Calculated properties

Compound	Symmetry	Case	Functional	Remark	Result	expt.
rhombohedral Li3Ti3VPt4In4	R3m	-	r2SCAN+rVV10	-	largest atomic magnetic moment 1.62 μB; saturation magnetisation μ_0M_s 0.00 T; magnetic energy difference ΔE = E_other − EFM (lowest-energy other order) -36 meV per magnetic atom	-
rhombohedral AlCrO3	R-3	temperature: 300	Boltzmann equation in PET-OMat, on a structure that the potential relaxed and DFT didn't	-	relative coherence contribution to the lattice thermal conductivity at 300 K (BTE, machine-learned potential) 1.49 %; fractional four-phonon scattering rate Γ4/Γ_tot of heat-carrying phonons at 300 K from the Boltzmann transport equation (BTE) using an ML interatomic potential 2.6 %; Λ50 at 300 K (phonon BTE, MLIP) 58.2 nm; phonon thermal conductivity along a at 300 K from the BTE with MLIP force constants 26.49 W/mK; κph,b (300 K, MLIP + BTE) 26.49 W/mK; c-axis κ_lat at 300 K from Boltzmann transport with a machine-learned force field 28.41 W/mK	-
cubic MgPt6Al	Fm-3m	-	r2SCAN	-	cell volume per atom 14.9 A^3/atom	-
orthorhombic LaIr2B2	Fddd	-	r2SCAN	-	calculated energy band gap 0.00 eV	-
tetragonal Na2As	I4/mcm	-	r2SCAN	-	energy width ΔE of the transparent range above the lowest plasmon resonance 0.54 eV; width of the hyperbolic energy window 2.54 eV; chroma 3; lightness index L* 75; colour coordinate a* -1; CIE b* 3	-
Re2AgB3	P-3m1	-	Meep, on r2SCAN+rVV10	-	image contrast of the mask's dense lines 96.3 %; best focus (BF) difference between two pitches on the photomask 5.8 nm	-
orthorhombic CuZn2As2O6	Pbam	temperature: 300	r2SCAN+U	-	4-phonon to total scattering rate ratio τ_4ph⁻¹/τ_tot⁻¹ for heat-carrying modes (phonon BTE, r2SCAN+U, 300 K) 27.9 %; MFP above which phonons contribute half of κL at 300 K from the Boltzmann transport equation with r²SCAN+U 23.8 nm	-
tetragonal Lu2CrTaO7	P4122	-	r2SCAN+U	-	shear modulus 105 GPa; elastic modulus (E) 263 GPa	-
PbBi4Nb2O11Te	Pmc21	-	Meep, on r2SCAN with the gap of HSE06	-	wire grid polarizer contrast ratio at 248 nm 46.9 dB; transmission of the wire grid at 248 nm 39 %	-
orthorhombic LaRh3O6	Pnma	-	r2SCAN	-	thermal-conductivity-weighted median phonon mean free path at 300 K from r2SCAN BTE calculations 75.0 nm; 4ph scattering rate Γ_4ph normalised by the total rate for heat-carrying modes at 300 K (BTE with r2SCAN force constants) 2.9 %	-
CsInSb4	Pnma	(013) surface	r2SCAN+rVV10	-	surface energy γ 0.51 J/m^2	-
monoclinic B2O3 (boric oxide)	Cm	(20-1) slab	r2SCAN	-	surface energy γ 0.04 J/m^2	B2O3 (phase not stated): mean surface energy 0.096 J/m² (solid)
trigonal AgScTe2	P-3m1	-	HSE06	-	calculated Eg (direct) 1.66 eV	-
TlBF4	Pnma	-	r2SCAN+rVV10	-	incompressibility 26 GPa	bulk modulus 16.8 GPa
orthorhombic YSc2O4	Cmcm	-	phonons alone in r2SCAN, at 300 K	-	electron MFP at 300 K (r²SCAN, incl. SOC correction if any) 5.7 nm; phonon-limited electrical resistivity at 300 K (r2SCAN, including any spin-orbit correction) 56.85 uOhm cm	-
Ga3SiAs3	R3	temperature: 300, bands: hse06, carriers: electrons, doping: 18	strained cells' levels (r2SCAN, without spin-orbit coupling)	-	electron deformation potential 7.8 eV	-
monoclinic CsTlGe2Te4(11-1)	P21/c	-	r2SCAN+rVV10	-	surface energy γ 0.29 J/m^2	-
K2NaWF6	Fm-3m	-	r2SCAN+U	the magnetic order is undecided	largest atomic magnetic moment 1.48 μB; saturation magnetisation μ_0M_s 0.23 T; magnetic energy difference ΔE = E_other − EFM (lowest-energy other order) 0.0 meV per magnetic atom	-
orthorhombic Ba2Pb2Ti3O10	Fmm2	-	HSE06	-	calculated Eg (direct) 3.83 eV; calculated band gap with SOC 3.58 eV	-
Mg4ScO5	R-3m	-	r2SCAN	-	D_calc 3.82 g/cm³; formation energy ΔEcp relative to the most competing phases 64 meV per atom; E_coh 5.49 eV/atom; D(EF) 0.07 per eV per atom	-
orthorhombic YPdSi2	Cmcm	-	r2SCAN+rVV10	-	D_calc 5.88 g/cm³; E_coh 5.47 eV/atom; D(EF) 0.315 per eV per atom	-
rhombohedral SrTaN2(10-17)	R-3m	-	r2SCAN	-	surface energy γ 0.95 J/m^2	-
cubic K3BaTa4O12	Im-3m	-	Meep, on r2SCAN	-	wire grid polarizer contrast ratio at 248 nm 18.8 dB; transmission of the wire grid at 248 nm 55 %	-
trigonal CaY5P2S4	P-3m1	-	r2SCAN	-	enthalpy of formation -2.21 eV/atom	-